DFT results

DFT-HSE06 run on karrooite (MgTi2O5) (Cmcm), C substituting for O (next to 2 Mg and 2 Ti), 1 in 30 finished: ΔE_sub = 9.14 eV